First-principles data

1. wurtzite AlN, defect pair of a nitrogen vacancy defect and yttrium replacing aluminum (Vac$_{N}$–Y$_{Al}$), charge -1, spin 1, about Cs symmetry, nucleus: N with 4 Al at 1.87 to 1.94 Å, 3.56 Å from the atom with the most spin, mean of 2 alike: PBEsol on HSE06 geometries (remark: the ground state is unsure) isotropic hyperfine parameter A$_{iso}$ of ¹⁴N 13.0 MHz, ¹⁴N dipolar HFCC A$_{dip}$ (A∥ = A$_{iso}$ + 2A_dip) 1.22 MHz, ¹⁴N NQCC -0.21 MHz, atomic spin population (Voronoi partitioning) 0.063 electrons